DFT results

| Formula | Symmetry | System | Method | Remark | Result |
|---|---|---|---|---|---|
| tetragonal AlGaTe₅ | I4̄ | - | PET-OMAD-S (machine-learned potential) | - | ΔH_f -0.25 eV atom⁻¹ |
| monoclinic Au₂F₈Mg | C2/m | - | TASK | - | computed E_g (direct) 2.415 eV |
| monoclinic GeSiSn₂ | C2 | - | HSE06 | - | V/N 27.6 Å³/atom |
| TaPt2SSe5 | P3m1 | -0.8% biaxial strain in the (0001) plane | r²SCAN+D3(BJ) | - | a-axis length 3.585 Å; cell length c 17.26 Å; density ρ 8.627 g cm⁻³; mean distance to the closest neighbouring atom 2.507 Å; minimum first-shell distance around Se 2.478 Å; maximum distance from Se to its first-shell neighbors 2.611 Å |
| cubic HfLiRhSn | F4̄3m | - | vdW-DF3-opt1 | - | lowest optical phonon frequency at Γ (imaginary shown as negative) 153.6 1/cm |
| ScZrRhCu | F-43m | +2.25% biaxial strain in the (001) plane, other dimensions held | HISS | - | average DOS within approximately ±0.2 eV of the Fermi level 0.546 states/eV per atom; average Fermi velocity 5.267 10⁵ m/s; E_strain 16.28 meV/atom; half-trace of the in-plane stress tensor (compression negative) 6.483 GPa |
| trigonal Cd₃HgMn₂Te₆ | P3m1 | - | r²SCAN | not the ground state | ΔH_f -0.51 eV atom⁻¹ |
| rhombohedral Ba₂CsI₆Tl | R3 | - | PET-MAD-S 1.6 (machine-learned potential) | - | lowest optical phonon frequency at Γ (imaginary shown as negative) 22.71 1/cm |
| Au2SnSb | R-3m | -0.75% biaxial strain in the (11-20) plane | r²SCAN+rVV10 | - | V/N 22.5 Å³/atom |
| tetragonal C₂Cr₂Sr | I4/mmm | (001) in-plane biaxial strain of -0.5% | vdW-DF-cx | - | V/N 13.7 Å³/atom |
| tetragonal AuPt₃ | P4/mmm | - | rev-vdW-DF2 | - | average DOS within approximately ±0.2 eV of the Fermi level 1.530 states/eV per atom; average Fermi velocity 3.153 10⁵ m/s |
| orthorhombic Cu₂HgS₂Se₂Si | Fmm2 | - | PET-OMAD-S (machine-learned potential) | - | ΔH_f -0.36 eV atom⁻¹ |
| cubic AuFe₄Ti | F4̄3m | - | PBEsol | doubtful | bulk modulus B 197 GPa |
| HfMo | Fd-3m | - | HISS | - | average DOS within approximately ±0.2 eV of the Fermi level 0.760 states/eV per atom; average Fermi velocity 6.620 10⁵ m/s |
| tetragonal AlCuHf | P4/nmm | keeping the HfCuSn lattice | r²SCAN | - | computed band gap 0.00 eV |
| tetragonal Mg₃S₄Sn | P4/mmm | - | vdW-DF | - | V/N 21.2 Å³/atom |
| tetragonal AlGa₂Hf | I4/mmm | keeping the TaGa₂Al lattice | LDA | - | computed band gap 0.00 eV |
| hexagonal N₃TaV₂ | P6₃mc | - | HSE06 | doubtful: it includes the strain energy of another functional's geometry | ΔH_f -0.82 eV atom⁻¹ |
| Ti2Cu | I4/mmm | - | PBEsol | - | average DOS within approximately ±0.2 eV of the Fermi level 0.599 states/eV per atom; average Fermi velocity 3.233 10⁵ m/s; direction-averaged ω_p 3.617 eV; ħω_p,ab 3.607 eV; Drude plasma frequency for light polarized along c 3.637 eV; direction-averaged resistivity scaling figure of merit (ρ_0λ) 15.29 10⁻¹⁶ Ω m² |
| rhombohedral Al₃AsInSb₃ | R3m | keeping the GaAl₃AsSb₃ lattice | PET-OMAD-S (machine-learned potential) | - | lowest optical phonon frequency at Γ (imaginary shown as negative) 23.75 1/cm |
| trigonal AlAs₃Ga₃N | P3m1 | - | GFN1-xTB (tight binding) | without LO-TO splitting | highest Γ-point phonon frequency 432 1/cm |
| orthorhombic zinc metagermanate | Amm2 | uniaxial [010] strain of +1% | HSEsol | - | computed E_g (direct) 3.205 eV |
| tetragonal AuTiZr₂ | P4/mmm | (100) in-plane biaxial strain of +1.6% | EAM (force field) | - | lowest optical phonon frequency at Γ (imaginary shown as negative) 63.59 1/cm |
| hexagonal As₂BaCa | P6̄m2 | uniaxial [11̄00] strain of +2% | PBEsol | - | V/N 30.7 Å³/atom |
| rhombohedral CdF₆Si | R3̄ | - | PBEsol | - | V/N 12.7 Å³/atom |
| Y6MoO12 | R-3 | -3% uniaxial strain along [11-20] | r²SCAN | - | E_strain 6.897 meV/atom; σ (uniaxial, tension positive) -5.510 GPa |
| trigonal Hf₃In₂Zr | P3̄m1 | - | HSE06 | - | V/N 21.9 Å³/atom |
| trigonal CdCl₆KTl | P312 | - | LDA | doubtful: it relaxed to a cell whose proportions differ from the given one's by over 8% | ΔH_f -1.31 eV atom⁻¹ |
| hexagonal CHf₃N₂ | P6̄2m | keeping the Nb₃CN₂ lattice | HSE06 | - | computed band gap 0.00 eV |
| rhombohedral CsScSe₂ | R3̄m | keeping the CsScS₂ lattice | B3LYP | - | computed E_g (direct) 3.295 eV |
| trigonal COTa₂ | P3̄m1 | - | SevenNet-l3i5 (machine-learned potential) | - | lowest optical phonon frequency at Γ (imaginary shown as negative) 59.99 1/cm |
| chalcopyrite beryllium silicon nitride | - | - | r²SCAN | - | static dielectric constant ε_0 8.3 |